monoclinic gallium oxide, magnesium atom occupying a gallium lattice site adjacent to a germanium atom occupying a gallium lattice site (Mg$_{Ga}$–Ge$_{Ga}$), charge 0, on the Ga site with 4 O at 1.84 to 1.87 Å and the Ga site with 6 O at 1.94 to 2.07 Å, atom: Mg with 6 O at 1.98 to 2.12 Å, part of the defect; PBEsol ΔSCF on r2SCAN geometries (remark: such values missed their lab check, which had only other elements; the frozen core may make Mg's shifts 10 to 20% too large); core-level Mg 2p binding-energy shift (relative to Mg on Ga's site at charge -1): 0.43 eV
ZB gallium arsenide, magnesium atom occupying a gallium lattice site adjacent to gallium on the arsenic site (Mg$_{Ga}$–Ga$_{As}$), charge -1, atom: Mg with 3 As at 2.52 to 2.53 Å and 1 Ga at 2.93 Å, part of the defect; HSE06 ΔSCF on r2SCAN geometries (remark: such values missed their lab check, which had only other elements; one k-point can split like atoms by about 0.3 eV; the frozen core may make Mg's shifts 10 to 20% too large); core-level Mg 2p binding-energy shift (relative to Mg on Ga's site at charge -1): 0.81 eV
zinc-blende InP in F-43m, Mg on In's site next to Sn on In's site, charge 0, atom: Mg with 4 P at 2.50 to 2.55 Å, part of the defect; r2SCAN ΔSCF (remark: such values missed their lab check, which had only other elements; one k-point can split like atoms by about 0.3 eV; the frozen core may make Mg's shifts 10 to 20% too large); core-level Mg 2p binding-energy shift (relative to Mg on In's site at charge -1): 0.31 eV; initial-state part of the Mg 2p shift (relative to Mg on In's site at charge -1): 0.31 eV; final-state (screening) part of the Mg 2p shift (relative to Mg on In's site at charge -1): 0.00 eV
4H-silicon carbide, magnesium atom occupying a silicon lattice site adjacent to a fluorine atom occupying a carbon lattice site (Mg$_{Si}$–F$_{C}$), 4H polytype, charge +1, on the Si site with 4 C at 1.88 to 1.89 Å and the C site with 4 Si at 1.88 to 1.90 Å, atom: Mg with 3 C at 2.05 to 2.07 Å and 1 F at 2.06 Å, part of the defect; HSE06 ΔSCF on r2SCAN geometries (remark: such values missed their lab check, which had only other elements; the frozen core may make Mg's shifts 10 to 20% too large); core-level Mg 2p binding-energy shift (relative to Mg on Si's site at charge -2): 2.21 eV
quartz (silica) in P3$_{2}$21, No. 154, magnesium atom occupying a silicon lattice site adjacent to a boron atom occupying a silicon lattice site (Mg$_{Si}$–B$_{Si}$), charge -1, atom: Mg with 4 O at 1.83 to 2.03 Å, part of the defect; HSE06 ΔSCF on r2SCAN geometries (remark: such values missed their lab check, which had only other elements; the frozen core may make Mg's shifts 10 to 20% too large); core-level Mg 2p binding-energy shift (relative to Mg on Si's site at charge -2): 2.77 eV